We ran r2SCAN shifted to the HSE06 gap on Ga₃O₃N (P1) and found that its static refractive index n(0) is 1.86, its electronic dielectric constant is 3.47, its n(589 nm) is 1.91, its long-wavelength refractive-index anisotropy is 0.013, its birefringence at 589 nm is 0.016 and its direct-transition absorption onset at α = 1 × 10⁴ cm⁻¹ is 2.88 eV.
We ran DFT (r2SCAN) on V₂Te₂O₉ (Fdd2) and found that its mean atoms-in-molecules (AIM) charge on V is 2.32 e, its mean atoms-in-molecules (AIM) charge on Te is 2.50 e and its mean atoms-in-molecules (AIM) charge on O is -1.07 e.
When AgCrTe₂ (R3m) is calculated with hybrid DFT (HSE06), the hole effective mass along the heaviest direction is 1.1 m_e, the hole DOS effective mass is 0.81 m_e and the effective density of states for holes at T = 300 K is 1.8e+19 per cm³.
We ran r2SCAN+rVV10 on BaIrBi2 (Cmcm) and found that its CIELAB lightness L* is 74, its redness (a*) is -2, its CIELAB b* is 5 and its C* is 6.
We ran r2SCAN+U+rVV10 shifted to the HSE06 gap on Suzuki-phase Na₆MnBr₈ and found that its static refractive index n(0) is 1.72, its electronic dielectric constant is 2.96, its n(589 nm) is 1.75, its ν_d is 35, its direct-transition absorption onset at α = 1 × 10⁴ cm⁻¹ is 5.50 eV and its calculated absorption onset relative to the band gap is 0.69 eV.
When RbYMgTe3 (P21/m) is calculated with r2SCAN+rVV10, the 4p-projected electron count per Rb site in the occupied bands is 6.0, the Rb 4p-band center vs. VBM (occupied states) is -10.98 eV, the 4d-projected electron count per Y site in the occupied bands is 1.8, the 5s-projected electron count per Te site in the occupied bands is 1.8, the Te 5s-band center vs. VBM (occupied states) is -10.09 eV and the 5p-projected electron count per Te site in the occupied bands is 5.0.
When recoil-free γ-ray resonance absorption by neptunium-237 in Na₄Np₃PuS₈ (R-3m) is calculated with DFT (r2SCAN), the Np Mössbauer isomer shift with respect to NpAl₂ is 22 mm/s.
We ran DFT (r2SCAN) on ThPd₅Cu₂ (I4/mmm) and found that its reflectance at a wavelength of 450 nm is 54 %, its reflectance at a wavelength of 550 nm is 55 %, its reflectance at a wavelength of 633 nm is 58 % and its reflectance at a wavelength of 650 nm is 58 %.
We ran r2SCAN+rVV10 on BaZnMnTe₃ (Cmcm) and found that its largest sphere-integrated spin magnetic moment is 4.52 μ_B, its average spin splitting within 1 eV below the valence band maximum is 0.022 eV, its avg. spin splitting (CBM to CBM + 1 eV) is 0.024 eV and its energy by which the best altermagnetic configuration is favored over the best non-altermagnetic one is -0.3 meV per magnetic atom.
We ran DFT (r2SCAN) on E-phase Mg₃Cr₂Al₁₈ and found that its Bader volume averaged over Mg sites is 7.0 Å^3, its Bader volume averaged over Cr sites is 18.7 Å^3 and its Bader volume averaged over Al sites is 17.5 Å^3.
We ran hybrid DFT (HSE06) on Y₂ZnRhO₆ (P2₁/c) and found that its calculated lowest direct bandgap is 1.59 eV.
We ran DFT (r2SCAN) on Rb3DyTa2O8 (P-3m1) and found that its electron effective mass in the ab plane is 0.47 m_e and its electron m* (∥ c) is 0.58 m_e.
When Li₃Zn₂ (R-3m) is calculated with DFT (r2SCAN), the fraction of daylight transmitted by a 10-nm-thick film is 48 %, the spectral width of the hyperbolic regime is 0.00 eV and the average interband ε₂ between 800 and 2500 nm is 26.
We ran DFT (r2SCAN) on Ti₅In₂Ga (I4/mmm) and found that its 4s-projected electron count per Ga site in the occupied bands is 1.2, its centroid of the occupied Ga 4s PDOS (E_F = 0) is -6.92 eV, its 4p-projected electron count per Ga site in the occupied bands is 2.7 and its centroid of the occupied Ga 4p PDOS (E_F = 0) is -2.51 eV.
When RbMnAlTe₃ (Cmcm) is calculated with r2SCAN+rVV10, the Mn-site μ_spin magnitude (incl. SOC) is 4.50 μ_B.
When Y2Pd3GaGe4 (P-4m2) is calculated with DFT (r2SCAN), the mean atoms-in-molecules (AIM) charge on Y is 1.76 e, the mean atoms-in-molecules (AIM) charge on Pd is -0.90 e, the mean atoms-in-molecules (AIM) charge on Ga is 0.24 e and the mean atoms-in-molecules (AIM) charge on Ge is -0.27 e.
When Y5SbAs4 (I4/m) is calculated with r2SCAN+rVV10, the CIELAB lightness L* is 67, the redness (a*) is 1, the CIELAB b* is 0.00 and the C* is 1.
We ran DFT (r2SCAN) on Ca2Mn2O5 (Pbam) and found that its avg. spin mag. moment per Mn (own + induced) is 3.84 μ_B.
We ran r2SCAN+SOC on Tl₃Ag(SeO₄)₂ (P-3m1) and found that its valence-band spin splitting is 0.00 meV, its spin-splitting parameter α of the valence band is 0.00 eV Å, its spin-splitting energy ΔE (CB) is 0.00 meV and its linear spin-splitting coefficient of the conduction band is 0.00 eV Å.
When Na2LiF3 (Immm) is calculated with r2SCAN shifted to the HSE06 gap, the direct-transition absorption onset at α = 1 × 10⁴ cm⁻¹ is 9.16 eV, the calculated absorption onset relative to the band gap is 0.03 eV, the direct-transition absorption onset at α = 10 × 10⁴ cm⁻¹ is 9.54 eV, the 589 nm absorption coefficient due to k-conserving transitions is 0.00 per μm and the theoretical maximum power conversion efficiency of a 0.5 μm thick solar cell from direct absorption is 0.0 %.
When W₁₁MoO₃₆ (Pmmm) is calculated with DFT (r2SCAN), the energy separation between the two highest valence bands is 0.00 eV.
We ran hybrid DFT (HSE06) on paralstonite barium calcium carbonate and found that its calculated lowest direct bandgap is 6.10 eV and its calculated electronic band gap E_g with SOC included is 6.10 eV.
When Sn2GeS4 (Cm) is calculated with r2SCAN+rVV10, the Bader volume averaged over Sn sites is 25.4 Å^3, the Bader volume averaged over Ge sites is 12.8 Å^3 and the Bader volume averaged over S sites is 30.2 Å^3.
When K₄RuO₄ (I4/m) is calculated with DFT (r2SCAN), the electron density-of-states effective mass is 24 m_e, the effective conduction band density of states (300 K) is 2.9e+21 per cm³, the E(next same-spin CB) − E(lowest CB) is 0.67 eV, the hole DOS effective mass is 36 m_e, the effective density of states for holes at T = 300 K is 5.5e+21 per cm³ and the energy offset ΔE to the next same-spin valence band is 0.00 eV.